Calculated properties

Task: estimate the r2SCAN + SOC result for hexagonal SrSnSi3O9 in P-6c2.
Answer: valence spin splitting 6 meV and conduction spin splitting 0.00 meV